Compound & Space group & Case & Functional & Remark & Result \\
\hline
PtNi3Si4 & R3, rhombohedral & Al on the Si site (next to 6 Ni, 1 Pt and 6 Si), 25% Al & GGA-PBE & - & electronic density of states near the Fermi level (within about 0.4 eV) 0.311 states/eV per atom \\
RhIrO4 & Pmn21, orthorhombic & - & GGA-PBE & doubtful: it includes the strain energy of another functional's geometry & formation enthalpy -0.8 eV atom⁻¹ \\
2H-WSSe & - & two-dimensional structure, 4 layers & HSE & doubtful: the run may have ended in a false, metastable or unconverged electronic or spin state & VBM depth below vacuum 5.8 eV \\
Hg4SeS3 & P-43m & - & PET-MAD-S 1.6 (machine-learned potential) & - & Debye temperature derived from elastic moduli 144.8 K \\